First-principles data

Q: What does PBEsol give for Fe3Al2Si (P-3m1) (+2% biaxial strain in the (0001) plane)?
A: The lattice strain perpendicular to the (0001) planes is -0.927 %.

Q: What does PET-OMat-S (machine-learned potential) give for Ni6InGaN (P42/mmc)?
A: The volume is 12 Å3/atom.

Q: What does HSE06 give for NaPuCO5 (P63/mmc) (+3.6% biaxial strain in the (11-20) plane)?
A: The maximum site-projected spin moment is 2.434 μ_B.

Task: estimate the PBEsol result for K2PdSe2 (Cmc2_1, no. 36) (remark: without LO-TO splitting).
Answer: highest optical phonon frequency at Γ 238 1/cm

Task: estimate the r2SCAN+rVV10 result for VNi (Pmma).
Answer: density of states within about 0.4 eV of the Fermi energy 0.904 states/eV per atom and energy per atom referenced to the CsCl-type structure -136.7 meV/atom

Task: estimate the PBEsol result for BaCaBiBr (R-3m, no. 166) (uniaxial strain ε = -3% along [1-100]).
Answer: mh* (harmonic average over directions) 1.152 m_0, ΔE vs. the undeformed cell 3.115 meV/atom and longitudinal stress in uniaxial tension (+) or compression (−) -0.828 GPa

Q: What does SevenNet-l3i5 (machine-learned potential) give for Hf2Mo (C2/m, no. 12) (remark: doubtful: it relaxed to a cell whose proportions differ from the given one's by over 8%)?
A: The formation energy per atom is -0.1 eV atom⁻¹.

Q: What does BEEF-vdW give for Nb3WSi2C6 (P3m1, no. 156)?
A: The theoretical energy band gap is 0.0 eV.

Task: estimate the LDA result for RuB (P-6m2) (at 6 GPa).
Answer: density of states within about 0.2 eV of the Fermi energy 0.257 states/eV per atom and mean carrier speed at the Fermi energy 6.984 10⁵ m/s

Task: estimate the HSE06 result for ZnCu2Ag (P4/mmm, no. 123).
Answer: lowest zone-center optical phonon frequency (negative if imaginary) 113.4 1/cm

Q: What does optPBE-vdW give for SnPb4Se4Te (R3m, no. 160)?
A: The volume is 31 Å3/atom.

Q: What does PBEsol give for Ti2CrN (P6_3/mmc, no. 194)?
A: The magnetic moment is 0.4 μB/atom.

Task: estimate the SevenNet-0 (machine-learned potential) result for Rh3Ag2Cu2 (I4mm).
Answer: elastic stiffness c44 58.57 GPa, isotropic Poisson ratio (VRH) 0.367, vL (polycrystal) 4.297 km/s, vt (polycrystal) 1.972 km/s and Debye characteristic temperature from elastic data 271.1 K

Q: What does r2SCAN+rVV10 give for FeCoAl2 (I4_1/amd, no. 141) (remark: doubtful)?
A: The formation energy per atom is -0.3 eV atom⁻¹.

Q: What does MACE-MPA-0 (machine-learned potential) give for Y2LuHf3Ir6 (Immm, no. 71)?
A: The lowest zone-center optical phonon frequency (negative if imaginary) is 49.76 1/cm.

Task: estimate the MS-B86bl result for MnCo3Pt2Ni2 (P-4m2, no. 115) (external pressure of 8 GPa).
Answer: magnetic moment 1.4 μB/atom

Task: estimate the r2SCAN result for Au2CdZn (P4/mmm, no. 123).
Answer: volume 17 Å3/atom

Task: estimate the rSCAN result for Ba2SnTe3 (P-3m1, no. 164).
Answer: theoretical energy band gap 1.6 eV

Task: estimate the SOGGA result for Ru2PdNi3GeSi2 (Amm2, no. 38) (Amm2 site ordering, fraction of unlike pairs = 33%) (remark: doubtful: it includes the strain energy of another functional's geometry).
Answer: formation energy per atom -0.6 eV atom⁻¹

Q: What does r2SCAN give for LiAlO2 (P63/mmc) (at 12 GPa)?
A: The mh* (harmonic average over directions) is 1.223 m_0.

Task: estimate the r2SCAN0 result for MgPb3S2SeTe (I4mm).
Answer: theoretical energy band gap 2.2 eV

Q: What does HSE06 give for Ca5Au4Ga (P4/mmm) (on the lattice of Ca5Au4Mg) (remark: doubtful)?
A: The density of states within about 0.2 eV of the Fermi energy is 0.485 states/eV per atom.

Task: estimate the PET-OMat-S+D3(BJ) (machine-learned potential) result for Hf3ZrS7Se (P3m1, no. 156).
Answer: elastic stiffness c44 14.33 GPa and isotropic Poisson ratio (VRH) 0.220

In experiments on BeSe (F-43m), the density is 4.315 g/cm³ (sphalerite) and a = 5.139 Å (sphalerite, 298 K).
Task: estimate the PBEsol result for zinc-blende beryllium selenide (F-43m, no. 216).
Answer: ρ_calc 4.316 g cm⁻³, mean nearest-neighbour distance 2.223 Å, lattice constant a 5.135 Å and mean Be-site bond distance (CN = 4) 2.223 Å

Q: What does PBEsol give for Pb2Mg6Se4Te3S (Fmm2)?
A: The average electron effective mass is 0.33 m_0.

Task: estimate the PET-OMAD-S (machine-learned potential) result for Ga2Al5As4Bi3 (R3m) (on the lattice of Ga2Al5P4Bi3).
Answer: bulk modulus 71 GPa

Q: What does HSE06 give for Sn4CGe3 (P3m1, no. 156) (remark: doubtful)?
A: The density of states within about 0.2 eV of the Fermi energy is 0.095 states/eV per atom.

Task: estimate the r2SCAN result for TaWS5 (C2/c, no. 15) (external pressure of 3 GPa).
Answer: volume 21 Å3/atom

Task: estimate the HSE06 result for Cs2Mg2KTlTe4 (Cm, no. 8).
Answer: shortest K–X distance (X in the first shell) 3.355 Å and largest K–ligand distance in the first coordination shell 3.927 Å

Task: estimate the AM05 result for YFe4Cu3O12 (Im-3, no. 204) (parallel spin configuration).
Answer: density of states within about 0.4 eV of the Fermi energy 0.617 states/eV per atom, spin polarization around the Fermi energy -20.81 % and maximum site-projected spin moment 2.032 μ_B

Q: What does HSE06 give for Na2VS2F (C2/m) (at 16 GPa) (remark: doubtful: it relaxed to a cell whose proportions differ from the given one's by over 8%)?
A: The maximum site-projected spin moment is 1.700 μ_B.

In the lab, CoPd3 (phase not stated) shows an ordered moment of 2 μB (for Co, neutron diffraction).
Q: What does AM05 give for CoPd3 (Pmmn, no. 59) (up-up-down-down antiferromagnetic order)?
A: The density of states within about 0.4 eV of the Fermi energy is 1.518 states/eV per atom, the maximum site-projected spin moment is 2.194 μ_B and the total energy relative to the calculation initialised with parallel magnetic moments is 114.1 meV per Co atom.